{"formula": "aqueous half-reaction [WO2(OH)2(H2O)2] + H⁺ + e⁻ ⇌ [WO(OH)3(H2O)2]", "xc": "ωB97M-V/C-PCM//B3LYP-D4 with no outer waters", "remark": "the same calculation in ωB97M-V/SMD missed its lab check", "standard reduction potential vs. SHE [V]": -0.51}
{"formula": "aqueous half-reaction [Ru(OH)5(H2O)]⁻ + H⁺ + e⁻ ⇌ [Ru(OH)4(H2O)2]⁻", "xc": "r2SCAN-D4/SMD//B3LYP-D4 with 12 explicit outer waters", "remark": "the method's mean absolute error on like measurements is 0.30 V", "standard reduction potential vs. SHE [V]": 0.10}
{"formula": "2-electron reduction of [Pd(OH)₃(H₂O)₃]⁺ to [Pd(OH)₃(H₂O)]⁻ and 2 H₂O in aqueous solution", "xc": "PBE0-D3(BJ)/SMD//B3LYP-D4 with no outer waters and a literature proton hydration energy", "remark": "the same calculation in ωB97M-V/SMD missed its lab check; the method's mean absolute error on like measurements is 0.38 V", "standard reduction potential vs. SHE [V]": 1.11}
{"formula": "aqueous half-reaction [Fe(CN)6]³⁻ + e⁻ ⇌ [Fe(CN)6]⁴⁻", "case": "ligand, in any protonation state: cyanide", "xc": "PBE0-D3(BJ)/SMD//B3LYP-D4 with 12 explicit outer waters", "remark": "the method's mean absolute error on like measurements is 0.19 V", "standard reduction potential vs. SHE [V]": 0.44}
{"formula": "aqueous half-reaction [Pt(OH)4(H2O)2] + 2 H⁺ + 2 e⁻ ⇌ [Pt(OH)2(H2O)2] + 2 H2O", "xc": "PBE0-D3(BJ)/SMD//B3LYP-D4 with 12 explicit outer waters", "remark": "the method's mean absolute error on like measurements is 0.19 V", "standard reduction potential vs. SHE [V]": 0.92}
{"formula": "aqueous half-reaction [Fe(H2O)6]³⁺ + e⁻ ⇌ [Fe(H2O)6]²⁺", "xc": "LC-ωPBE-D3(BJ)/SMD//B3LYP-D4 with no outer waters and a literature proton hydration energy", "remark": "the same calculation in ωB97M-V/SMD missed its lab check; the method's mean absolute error on like measurements is 0.44 V", "standard reduction potential vs. SHE [V]": 1.95}
{"formula": "aqueous half-reaction [Ru(OH)4(H2O)2] + e⁻ ⇌ [Ru(OH)4(H2O)2]⁻", "xc": "r2SCAN-D4/SMD//B3LYP-D4 with 12 explicit outer waters", "remark": "the method's mean absolute error on like measurements is 0.30 V", "standard reduction potential vs. SHE [V]": -0.27}
{"formula": "aqueous half-reaction [Fe(C6H5O7)(H2O)3] + e⁻ ⇌ [Fe(C6H5O7)(H2O)3]⁻", "case": "ligand, in any protonation state: citrate", "xc": "ωB97M-V/SMD//B3LYP-D4 with 12 explicit outer waters", "remark": "the method's mean absolute error on like measurements is 0.19 V", "standard reduction potential vs. SHE [V]": 0.69}
{"formula": "aqueous half-reaction [Ce(C2H5NO2)(OH)(H2O)5]³⁺ + H2O + e⁻ ⇌ [Ce(C2H4NO2)(H2O)7]²⁺", "case": "ligand, in any protonation state: glycinate", "xc": "ωB97M-V/SMD//B3LYP-D4 with no outer waters and a literature proton hydration energy", "remark": "this method missed its lab check; the method's mean absolute error on like measurements is 0.49 V", "standard reduction potential vs. SHE [V]": 1.80}
{"formula": "half-reaction [SnCl₃(OH)₂(H₂O)]⁻(aq) + 2 H⁺(aq) + 2 e⁻ → [SnCl₃]⁻(aq) + 3 H₂O", "xc": "ωB97M-V/SMD//B3LYP-D4 with no outer waters", "remark": "this method missed its lab check; the method's mean absolute error on like measurements is 0.49 V", "standard reduction potential vs. SHE [V]": 0.47}
{"formula": "aqueous half-reaction [Cu(C2H7NO)2(H2O)2]²⁺ + e⁻ ⇌ [Cu(C2H7NO)2]⁺ + 2 H2O", "case": "ligand, in any protonation state: ethanolamine", "xc": "r2SCAN-D4/SMD//B3LYP-D4 with no outer waters and a literature proton hydration energy", "remark": "the same calculation in ωB97M-V/SMD missed its lab check; the method's mean absolute error on like measurements is 0.26 V", "standard reduction potential vs. SHE [V]": 0.15}
{"formula": "aqueous half-reaction [MoO2F3(H2O)]⁻ + e⁻ ⇌ [MoOF3(OH)2]²⁻", "xc": "ωB97M-V/C-PCM//B3LYP-D4 with no outer waters and a literature proton hydration energy", "remark": "the same calculation in ωB97M-V/SMD missed its lab check", "standard reduction potential vs. SHE [V]": -0.37}
{"formula": "aqueous half-reaction [CrO3Cl]⁻ + 2 H2O + 3 H⁺ + 3 e⁻ ⇌ [CrCl(OH)3(H2O)2]⁻", "xc": "PBE0-D3(BJ)/SMD//B3LYP-D4 with no outer waters", "remark": "the same calculation in ωB97M-V/SMD missed its lab check; the method's mean absolute error on like measurements is 0.38 V", "standard reduction potential vs. SHE [V]": 0.98}
{"formula": "aqueous half-reaction [Cu(C4H4NO2)(H2O)4]⁺ + e⁻ ⇌ [Cu(C4H4NO2)(H2O)] + 3 H2O", "case": "ligand, in any protonation state: succinimidate", "xc": "PBE0-D3(BJ)/SMD//B3LYP-D4 with no outer waters and a literature proton hydration energy", "remark": "the same calculation in ωB97M-V/SMD missed its lab check; the method's mean absolute error on like measurements is 0.38 V", "standard reduction potential vs. SHE [V]": 0.42}
{"formula": "the aqueous half-reaction [Cu(OH)3(H2O)]⁻ + H⁺ + e⁻ ⇌ [Cu(OH)2]⁻ + 2 H2O", "xc": "ωB97M-V/C-PCM//B3LYP-D4 with no outer waters", "remark": "the same calculation in ωB97M-V/SMD missed its lab check", "standard reduction potential vs. SHE [V]": 1.15}
{"formula": "aqueous half-reaction [VF(H2O)5]²⁺ + e⁻ ⇌ [VF(H2O)5]⁺", "xc": "ωB97M-V/SMD//B3LYP-D4 with 12 explicit outer waters", "remark": "the method's mean absolute error on like measurements is 0.19 V", "standard reduction potential vs. SHE [V]": -0.27}
{"formula": "the aqueous half-reaction [Cu(C2H2O2S)(H2O)3] + e⁻ ⇌ [Cu(C2H2O2S)(H2O)2]⁻ + H2O", "case": "ligand, in any protonation state: thioglycolate", "xc": "r2SCAN-D4/SMD//B3LYP-D4 with 12 explicit outer waters", "remark": "the method's mean absolute error on like measurements is 0.30 V", "standard reduction potential vs. SHE [V]": -0.17}
{"formula": "aqueous half-reaction [Cu(H2O)6]²⁺ + e⁻ ⇌ [Cu(H2O)4]⁺ + 2 H2O", "xc": "PBE0-D3(BJ)/SMD//B3LYP-D4 with 12 explicit outer waters", "remark": "the method's mean absolute error on like measurements is 0.19 V", "standard reduction potential vs. SHE [V]": 0.37}
{"formula": "aqueous half-reaction [Cu(HS)(H2O)4]⁺ + e⁻ ⇌ [Cu(HS)(H2O)] + 3 H2O", "case": "ligand, in any protonation state: sulfide", "xc": "ωB97M-V/SMD//B3LYP-D4 with no outer waters and a literature proton hydration energy", "remark": "this method missed its lab check; the method's mean absolute error on like measurements is 0.49 V", "standard reduction potential vs. SHE [V]": 0.94}
{"formula": "aqueous half-reaction [MoO(OH)3(H2O)] + H2O + H⁺ + e⁻ ⇌ [Mo(OH)4(H2O)2]", "xc": "LC-ωPBE-D3(BJ)/SMD//B3LYP-D4 with no outer waters", "remark": "the same calculation in ωB97M-V/SMD missed its lab check; the method's mean absolute error on like measurements is 0.44 V", "standard reduction potential vs. SHE [V]": -0.38}
{"formula": "the aqueous half-reaction [WO(OH)2(H2O)3]⁺ + e⁻ ⇌ [W(OH)4(H2O)2]", "xc": "r2SCAN-D4/SMD//B3LYP-D4 with 12 explicit outer waters", "remark": "the method's mean absolute error on like measurements is 0.30 V", "standard reduction potential vs. SHE [V]": -1.15}
{"formula": "aqueous half-reaction [RuO(OH)4] + H2O + 2 H⁺ + 2 e⁻ ⇌ [Ru(OH)4(H2O)2]", "xc": "LC-ωPBE-D3(BJ)/SMD//B3LYP-D4 with no outer waters", "remark": "the same calculation in ωB97M-V/SMD missed its lab check; the method's mean absolute error on like measurements is 0.44 V", "standard reduction potential vs. SHE [V]": 1.12}
{"formula": "aqueous half-reaction [Cu(C3H6NO2)(H2O)3]⁺ + e⁻ ⇌ [Cu(C3H6NO2)(H2O)] + 2 H2O", "case": "ligand, in any protonation state: L-alaninate", "xc": "PBE0-D3(BJ)/SMD//B3LYP-D4 with 12 explicit outer waters", "remark": "the method's mean absolute error on like measurements is 0.19 V", "standard reduction potential vs. SHE [V]": 0.12}
{"formula": "aqueous half-reaction [MoOF4(OH)]²⁻ + H⁺ + e⁻ ⇌ [MoF4(OH)2]²⁻", "xc": "PBE0-D3(BJ)/SMD//B3LYP-D4 with no outer waters", "remark": "the same calculation in ωB97M-V/SMD missed its lab check; the method's mean absolute error on like measurements is 0.38 V", "standard reduction potential vs. SHE [V]": -0.31}
{"formula": "aqueous half-reaction [Cu(CHO2)(H2O)5]⁺ + e⁻ ⇌ [Cu(CHO2)(H2O)2] + 3 H2O", "case": "ligand, in any protonation state: formate", "xc": "ωB97M-V/C-PCM//B3LYP-D4 with no outer waters and a literature proton hydration energy", "remark": "the same calculation in ωB97M-V/SMD missed its lab check", "standard reduction potential vs. SHE [V]": 0.62}
{"formula": "half-reaction [SnF₃(OH)₂(H₂O)]⁻(aq) + 2 H⁺(aq) + 2 e⁻ → [SnF₃]⁻(aq) + 3 H₂O", "xc": "r2SCAN-D4/SMD//B3LYP-D4 with 12 explicit outer waters", "remark": "the method's mean absolute error on like measurements is 0.30 V", "standard reduction potential vs. SHE [V]": 0.09}
{"formula": "the aqueous half-reaction [MoOF2(OH)3]²⁻ + H⁺ + e⁻ ⇌ [MoF2(OH)4]²⁻", "xc": "ωB97M-V/SMD//B3LYP-D4 with no outer waters", "remark": "this method missed its lab check; the method's mean absolute error on like measurements is 0.49 V", "standard reduction potential vs. SHE [V]": -0.27}
{"formula": "aqueous half-reaction [SnF4(OH)2]²⁻ + 2 H⁺ + 2 e⁻ ⇌ [SnF4]²⁻ + 2 H2O", "xc": "r2SCAN-D4/SMD//B3LYP-D4 with 12 explicit outer waters", "remark": "the method's mean absolute error on like measurements is 0.30 V", "standard reduction potential vs. SHE [V]": -0.01}
{"formula": "aqueous half-reaction [FeCl4]⁻ + e⁻ ⇌ [FeCl4]²⁻", "xc": "PBE0-D3(BJ)/SMD//B3LYP-D4 with 12 explicit outer waters", "remark": "the method's mean absolute error on like measurements is 0.19 V", "standard reduction potential vs. SHE [V]": 0.77}
{"formula": "aqueous half-reaction [Ru(C5H7O2)(H2O)4]²⁺ + e⁻ ⇌ [Ru(C5H7O2)(H2O)4]⁺", "case": "ligand, in any protonation state: acetylacetonate", "xc": "ωB97M-V/SMD//B3LYP-D4 with 12 explicit outer waters", "remark": "the method's mean absolute error on like measurements is 0.19 V", "standard reduction potential vs. SHE [V]": 0.06}
{"formula": "the aqueous half-reaction [CrO2Cl(OH)] + 2 H2O + 3 H⁺ + 3 e⁻ ⇌ [CrCl(OH)2(H2O)3]", "xc": "PBE0-D3(BJ)/SMD//B3LYP-D4 with no outer waters", "remark": "the same calculation in ωB97M-V/SMD missed its lab check; the method's mean absolute error on like measurements is 0.38 V", "standard reduction potential vs. SHE [V]": 1.34}
{"formula": "the aqueous half-reaction [SnF4(H2O)2] + 2 e⁻ ⇌ [SnF4]²⁻ + 2 H2O", "xc": "DLPNO-CCSD(T)/CBS//B3LYP-D4 plus ωB97M-V/SMD solvation with no outer waters and a literature proton hydration energy", "remark": "the same calculation in ωB97M-V/SMD missed its lab check; the method's mean absolute error on like measurements is 0.29 V", "standard reduction potential vs. SHE [V]": -0.32}